We ran transition-state theory on RPBE//r2SCAN+rVV10 on the etch step (*Si)GeH2(OH) + HCl(g) → *SiH + GeH2Cl(OH)(g) (HCl breaking the last Ge-Si back bond) on Si(111) surface with each topmost Si atom bonded to one H atom (cell area 1.15 nm²) (remark: r2SCAN+rVV10 missed its lab check on barriers) and found that its base-10 logarithm of the reaction rate in s⁻¹ per unoccupied site, starting from the gaseous reactant at 1 Torr and 25 °C is -27.0, its base-10 logarithm of the reaction rate in s⁻¹ per unoccupied site, starting from the gaseous reactant at 1 Torr and 250 °C is -14.3 and its base-10 logarithm of the reaction rate in s⁻¹ per unoccupied site, starting from the gaseous reactant at 1 Torr and 600 °C is -7.4.
We ran HSE06 + transition-state theory with a kT/h prefactor on a C dangling bond (backed by three C, a C on a Si site of the top layer) near the interface of SiO2 on the polar faces of 4H-SiC (model 4) (0.9 Å into the 4H-SiC from interface 1, the Si face, (0001), of 4H-SiC against SiO2, total charge 0, reaction: C-H → bare C + H in a nearby bond) (remark: one path at one site in one model; the products have a lower arrangement; this method missed its lab check) and found that its log10(k_rev/s⁻¹) with zero-point energy correction at 125 °C is 0.5 and its log10(k_rev/s⁻¹) with zero-point energy correction at 400 °C is 5.8.
When monoclinic Ga2O3 in C2/m (β-Ga₂O₃ prototype, setting b < c < a, β = 104°, shear in the (100)[00-1] slip system, other σij = 0) is calculated with r²SCAN, the shear component of the Cauchy stress at an imposed shear strain of 21% is 15.5 GPa and the shear component of the Cauchy stress at an imposed shear strain of 21.9% is 15.2 GPa.
We ran HSE06 on r2SCAN+rVV10 geometries on polar orthorhombic (Pca21) HfO2 with Y on 3.12% of the cation sites and Ta on 3.12% of the cation sites (stress-free, one quasi-random Hf30YTaO64 cell, lowest unconstrained path found for polarization reversal in 32 formula units) (remark: not checked against measurements) and found that its transition-state energy for polarization switching, relative to the initial polar state is 67.8 meV per formula unit.
We ran PBEsol on the coincidence interface of Mo(110) with Ti-terminated TiN(111) (14:13 coincidence cell, rotation angle 0.8°, TiN strained by 0.2% and -2.7%) (remark: the same calculation in r2SCAN missed its lab check; an idealized interface; its electronic or magnetic state is unsure) and found that its interfacial adhesion energy is 5.25 J m⁻².
When a Zr atom (in C4H13N2OZr; bonded to 2 N and O, and to 2 O of the surface) of the adsorbed product of the step O-Zr(NMe2)3* + H2O → O-Zr(NMe2)2(OH)* + HNMe2 (earlier: Zr(NMe2)4 binds at O-H and loses NMe2 as HNMe2) on OH-terminated m-ZrO2(-111) (4.5 bridging OH nm⁻²) (at a coverage of 0.75/nm²) is calculated with r2SCAN ΔSCF on r2SCAN+rVV10 geometries (remark: its lab check passed, but had no case like this; the product may have lower forms; less sure for a transition metal in a compound), the Zr 3d5/2 BE shift from the substrate signal is -0.54 eV, the Zr 3d5/2 initial-state shift vs. the substrate line is -0.69 eV and the final-state contribution to the Zr 3d5/2 core-level shift relative to the substrate peak is 0.15 eV.
When electron-impact ion-pair formation from gas-phase SiCl2(NH2)2 yielding SiCl2(NH2)⁺ and NH2⁻ is calculated with ωB97M-V//ωB97X-D3(BJ) (remark: not checked against measurements), the 0 K thermochemical threshold energy is 11.03 eV.
When one impact of a neutral 6.8 eV Xe atom on adsorbate-free Pt(111) (incidence angle 30° from the surface normal, impact parameters 1.76 and 1.02 Å to two top-layer Pt atoms, slab at 0 K) is calculated with r2SCAN molecular dynamics (remark: not checked against measurements; one trajectory, not a mean), the E_kin(reflected Xe) is 2.75 eV, the percentage of initial kinetic energy retained by the reflected xenon is 40.5 %, the angle between the outgoing direction of the reflected Xe and the surface normal is 48 degrees and the deflection angle of the reflected Xe from its incoming direction is 103 degrees.
We ran PBE0-D3(BJ)//ωB97X-D3(BJ) on dissociative ionization of gaseous ScCl by electron impact to form Sc⁺ + Cl + 2 e⁻ (remark: not checked against measurements; a ground state's spin is unsure) and found that its 0 K thermochemical threshold energy is 10.98 eV.
We ran PBE0-D3(BJ)//ωB97X-D3(BJ) on gaseous RuI2(CO)2 (name: dicarbonyldiiodoruthenium) (remark: not checked against measurements; probably a little low, as the bonds to iodine come out too short) and found that its EA_v is 2.31 eV and its vertical detachment energy of the anion is 4.00 eV.
We ran one-shot HSE06 on r2SCAN+rVV10 orbitals and geometries on a free-standing (011) film of 8 cation layers cut from polar orthorhombic (Pca21) HfO2 (polar axis c, with 2 H2O taken up on each face per 37 Å² cell) (remark: this method missed its lab check; sensitive to the arrangement of H; the k-mesh can miss a band edge) and found that its depth of the bulk valence band maximum below the vacuum level of the positive polar face is 5.45 eV and its ionization energy from the bulk VBM at the negative polar surface is 7.88 eV.
When an In atom (bonded to 6 O; 3.97 Å from the defect) at interstitial H (charge +1; as a hydroxyl; nearest metals Zn at 2.4 Å, Zn at 2.5 Å, Ga at 2.6 Å, In at 2.7 Å and In at 2.8 Å) in amorphous In-Ga-Zn oxide (In:Ga:Zn = 4:2:3) is calculated with LAK on r2SCAN geometries (remark: such values missed their lab check, which had only other elements; a learned potential made the glass; the sign means little, as η is near 1), the ¹¹⁵In quadrupolar coupling constant C_Q is -149 MHz.
When an oxygen–vacancy defect pair (O_{i}–Vac_{Si}) in β-Si3N4 (lowest-energy structure taken separately for each charge) is calculated with r²SCAN (remark: the supercell may bias an open shell's anisotropy; not checked against measurements), the dE_f/dε_∥ ((001) biaxial strain, tension positive, charge state -3, EF = E_VBM) is -135 meV/%, the lowest slope of formation energy vs. tensile strain among defect orientations, uniaxial stress along [100], charge -3, Fermi level at the valence band maximum is -74 meV/% and the formation energy change per unit tensile strain under [100] uniaxial stress, highest value over orientations, q = -3, EF at the valence band maximum is 4 meV/%.
We ran rev-vdW-DF2//r2SCAN+rVV10 on the reaction [C2H3O2]* + Ru(EtCp)2 → EtCp* + [C2H3O2]Ru(EtCp) (Ru(EtCp)2 = bis(ethylcyclopentadienyl)ruthenium) at a full inhibitor layer of acetic acid (bound by AcOH + OH* → C2H3O2* + H2O; 3.4 per nm²), less one molecule per cell, on amorphous WO3 surface bearing 4.1 OH groups per square nanometer, a model of the native oxide on W metal (surface cell area 1.46 nm²) (remark: not checked against measurements; may be too low, as electrons probably enter the slab's coarsely sampled conduction band; one patch of a glass that a learned potential made) and found that its reaction energy including product desorption, relative to the separated reactants is 2.91 eV.
We ran ωB97M-V//ωB97X-D3(BJ) on the gas-phase dissociative electron attachment e⁻ + SnCl3(OSiMe3) → SnCl3⁻ + OSiMe3 (remark: not checked against measurements) and found that its 0 K thermochemical threshold energy is -0.21 eV.
When the reaction iPrOH → OiPr* + H* (by O-H scission, opening one of the surface's Si-O bonds; iPrOH = isopropanol) on methylated amorphous SiO2 (a model of SiOCH), with 2.8 Si-CH3 and 1.4 OH per nm² (1.45 nm² cell, gas at 10 Pa) is calculated with transition-state theory on optB88-vdW//r2SCAN+rVV10 (remark: r2SCAN+rVV10 missed its lab check on sticking probabilities; one patch of a glass that a learned potential made; the product can fall back, so it assumes a further step that takes 1 s; the slab may have a lower form; with estimated vibrations), the log10(r_net / s⁻¹) per site at 150 °C, competing reactions neglected is -11.5, the log10(r_net / s⁻¹) per site at 250 °C, competing reactions neglected is -12.0, the log10(r_net / s⁻¹) per site at 350 °C, competing reactions neglected is -12.4 and the log10(r_net / s⁻¹) per site at 450 °C, competing reactions neglected is -12.7.
We ran HSE06 on iron at the silicon position (Fe_{Si}) in sinoite (Si2N2O) (lowest-energy structure taken separately for each charge) (remark: the supercell may bias an open shell's anisotropy; not checked against measurements) and found that its algebraically smallest eigenvalue of Pij, the elastic dipole tensor, in the -2 charge state with EF at the valence-band edge (positive if the crystal expands) is 8.9 eV, its elastic dipole tensor, middle principal component, q = -2, EF at VBM, positive if the defect expands the lattice is 15.0 eV and its highest elastic dipole principal value for the defect with charge -2, Fermi level at the top of the valence band (expansion positive) is 19.6 eV.
We ran PBEsol on the bcc Mo(110) / 7.1 B atoms per nm² / bcc Mo(110) junction (listed from the bottom up, close-packed rows parallel) (remark: the same calculation in r2SCAN missed its lab check; an idealized interface) and found that its work of separation along the weakest cleavage plane is 5.78 J m⁻².
When a reaction intermediate of HfF4 + Al(CH3)3 → Hf(CH3)F3 + Al(CH3)2F (ligand exchange, gas phase) (2S+1 = 1, both reactant-side and product-side bonds present) is calculated with ωB97X-D3(BJ), the length of the Hf–F bond that is cleaved in the reaction is 2.12 Å, the bond order (Mayer) of the Hf–F bond broken on going from reactants to products is 0.45, the length of the Al–C bond that is cleaved in the reaction is 2.14 Å, the bond order (Mayer) of the Al–C bond broken on going from reactants to products is 0.53, the r(Hf–C) for the bond made in the reaction is 2.37 Å and the Hf-C MBO (bond formed on reaction) is 0.62.
We ran B3LYP-D4/C-PCM on Si–C bond cleavage by aqueous HF2⁻ in the low-k organosilicate cluster model Si(OH)3-CH3 (3 additional explicit H₂O, etchant at 1 mol L⁻¹, associative reaction path) (remark: this method missed its lab check; B3LYP-D4 and ωB97M-V disagree, so the saddle may be misplaced) and found that its free energy difference at 25 °C between the two points that fix the ωB97M-V barrier (upper minus lower) is 179.7 kJ/mol.
When dicarbonyl(cyclopentadienyl)(ethyl)ruthenium adsorbed on a full inhibitor layer of acetic acid (bound by AcOH → C2H3O2* + ½ H2; 7.6 per nm²) on Ru(0001) (clean surface) (surface cell area 1.57 nm²) is calculated with rev-vdW-DF2//r2SCAN+rVV10 (remark: not checked against measurements), the adsorption energy of the intact molecule, negative when bound is -0.39 eV.
We ran ωB97X-D3(BJ) on the gas-phase ligand exchange ZrCl4 + SiH2Cl2 → ZrHCl3 + SiHCl3 and found that its Zr-H bond length in the first product (bond formed by the reaction) is 1.82 Å, its Mayer bond order (MBO) of the newly formed Zr–H bond in the first product is 0.98, its Hirshfeld charge q(Zr) in the first product is 0.64 e, its d(Si–Cl) of the new bond in the second product is 2.03 Å, its Si–Cl Mayer bond order in the second product (new bond) is 1.22 and its Hirshfeld partial charge q(Si) in the second product is 0.35 e.
When an O atom (bonded to 3 In and 1 Zn; 3.05 Å from the defect) at an O vacancy holding one H (charge -1; as H on metal; the missing O was bonded to 3 In and 1 Ga; nearest metals In at 1.6 Å, In at 1.7 Å, In at 2.5 Å, In at 3.3 Å and In at 3.4 Å) in amorphous In-Ga-Zn oxide (In:Ga:Zn = 4:1:1) is calculated with r²SCAN (remark: such values missed their lab check; a learned potential made the glass; it may ionize in a larger cell; metals trap two of the electrons, and in HSE06 such forms are almost never as stable as charge +1), the ¹⁷O quadrupolar coupling constant C_Q is -2.40 MHz and the asymmetry ηQ of the quadrupole coupling tensor is 0.63.
We ran r²SCAN on Cu on Ti's site in Ti2AlC in P63/mmc and found that its Bader charge on Cu is 0.04 e, its μ(Cu) is 0.0 μB, its defect relaxation volume is -3.4 Å^3 and its d_min(Cu-C) is 2.17 Å.